Computed values

formula & symmetry & case & theory & remark & result \\
\hline
tetragonal strontium titanate & - & Co(Ti), total magnetic moment 2 μB for q = +1 and 1 μB for q = 0 & HSE06 & the same atoms are lower as another defect; the spin is unsure; depends on the cell's size; may include a distortion of the host itself; such values missed their lab check & relaxation energy in charge state +1, from the equilibrium geometry of charge state 0 0.80 eV; Huang-Rhys parameter for charge state +1, from the relaxed geometry of charge state 0 18; effective vibrational energy ħΩ of the charge +1 state along the +1/0 configuration coordinate 34 meV; relaxation energy in charge state 0, from the equilibrium geometry of charge state +1 0.90 eV; Huang-Rhys parameter for charge state 0, from the relaxed geometry of charge state +1 22; effective vibrational energy ħΩ of the charge 0 state along the +1/0 configuration coordinate 31 meV \\
gallium phosphide (GaP) & - & Co(Ga), total magnetic moment 2 μB for q = 0 and 3 μB for q = -1 & HISS & depends on the cell's size; from an extrapolated curve; such values missed their lab check & relaxation energy in charge state 0, from the equilibrium geometry of charge state -1 0.06 eV; Huang-Rhys parameter for charge state 0, from the relaxed geometry of charge state -1 2.1 \\
zinc-blende SiGe & F-43m & Au on Si's site, an ordered alloy, net spin 1 μB at charge 0 and 0 μB at charge -1 & HISS & the spin is unsure; a lower electronic state was found; such values missed their lab check & relaxation energy in charge state 0, from the equilibrium geometry of charge state -1 0.14 eV; Huang-Rhys parameter for charge state 0, from the relaxed geometry of charge state -1 10; effective vibrational energy ħΩ of the charge 0 state along the 0/-1 configuration coordinate 14 meV; relaxation energy in charge state -1, from the equilibrium geometry of charge state 0 0.13 eV; Huang-Rhys parameter for charge state -1, from the relaxed geometry of charge state 0 9.9; effective vibrational energy ħΩ of the charge -1 state along the 0/-1 configuration coordinate 13 meV \\
aluminum nitride (AlN) & - & Vac(Al)–C(N), total magnetic moment 0 μB for q = +2 and 1 μB for q = +1 & HISS & it has rearranged away from the named sites; the same atoms are lower as another defect; one charge is never the lowest (negative U); an unsure charge correction; such values missed their lab check & relaxation energy in charge state +2, from the equilibrium geometry of charge state +1 1.32 eV; Huang-Rhys parameter for charge state +2, from the relaxed geometry of charge state +1 17; effective vibrational energy ħΩ of the charge +2 state along the +2/+1 configuration coordinate 75 meV; relaxation energy in charge state +1, from the equilibrium geometry of charge state +2 1.24 eV; Huang-Rhys parameter for charge state +1, from the relaxed geometry of charge state +2 16; effective vibrational energy ħΩ of the charge +1 state along the +2/+1 configuration coordinate 71 meV \\
gallium nitride (GaN) & - & Zn(Ga)–Li(Ga), total magnetic moment 2 μB for q = -1 and 1 μB for q = -2 & HISS & the pair isn't bound at some charges; such values missed their lab check & relaxation energy in charge state -1, from the equilibrium geometry of charge state -2 0.79 eV; Huang-Rhys parameter for charge state -1, from the relaxed geometry of charge state -2 19; effective vibrational energy ħΩ of the charge -1 state along the -1/-2 configuration coordinate 37 meV; relaxation energy in charge state -2, from the equilibrium geometry of charge state -1 0.90 eV; Huang-Rhys parameter for charge state -2, from the relaxed geometry of charge state -1 19; effective vibrational energy ħΩ of the charge -2 state along the -1/-2 configuration coordinate 44 meV \\
HZO (HfZrO₄) & No. 7 & Vac(O)–Y(Zr), O position, neighbour shell 1 Hf + 2 Zr averaging 2.11 Å, spin moment 0 μB at q = +1, 1 μB at q = 0 & r2SCAN & such values missed their lab check & relaxation energy in charge state +1, from the equilibrium geometry of charge state 0 1.09 eV; Huang-Rhys parameter for charge state +1, from the relaxed geometry of charge state 0 33; effective vibrational energy ħΩ of the charge +1 state along the +1/0 configuration coordinate 27 meV; relaxation energy in charge state 0, from the equilibrium geometry of charge state +1 1.11 eV; Huang-Rhys parameter for charge state 0, from the relaxed geometry of charge state +1 32; effective vibrational energy ħΩ of the charge 0 state along the +1/0 configuration coordinate 28 meV \\
alpha-alumina & - & Hᵢ–Zn(Al), total magnetic moment 2 μB for q = +2 and 1 μB for q = +1 & r2SCAN & it has rearranged away from the named sites; one charge would lose its carrier to a band; from an extrapolated curve; such values missed their lab check & relaxation energy in charge state +2, from the equilibrium geometry of charge state +1 0.52 eV \\
4H-silicon carbide & - & Oᵢ–Si(C), quasi-cubic (k) C site, total magnetic moment 0 μB for q = +2 and 1 μB for q = +1, metastable configuration for q = +2 & HISS & one charge is never the lowest (negative U); such values missed their lab check & relaxation energy in charge state +2, from the equilibrium geometry of charge state +1 1.50 eV; Huang-Rhys parameter for charge state +2, from the relaxed geometry of charge state +1 34; effective vibrational energy ħΩ of the charge +2 state along the +2/+1 configuration coordinate 43 meV; relaxation energy in charge state +1, from the equilibrium geometry of charge state +2 1.23 eV; Huang-Rhys parameter for charge state +1, from the relaxed geometry of charge state +2 29; effective vibrational energy ħΩ of the charge +1 state along the +2/+1 configuration coordinate 41 meV \\